PBEsol predicts that LaAgSb2 (P4/nmm) has a mean atomic volume of 25.5 Å³ per atom.